Computed values

r2SCAN+rVV10 predicts that a freestanding (111)-oriented HfO₂ thin film 5 cation layers thick, cut from the ferroelectric orthorhombic Pca2_1 phase (1 N on O sites at the positive face and as many added H⁺ at the negative face per 45 Å² cell, polar c axis) (remark: not checked against measurements) has a mean bond length of O bound to 2 cations (at the polarization's positive face) of 2.01 Å, a mean Bader charge of O bound to 2 cations (at the polarization's positive face) of -1.29 e, a mean bond length of O bound to 3 cations (at the polarization's positive face) of 2.16 Å, a mean Bader charge of O bound to 3 cations (at the polarization's positive face) of -1.34 e, a mean bond length of O bound to 4 cations (at the polarization's positive face) of 2.15 Å and a mean Bader charge of O bound to 4 cations (at the polarization's positive face) of -1.34 e.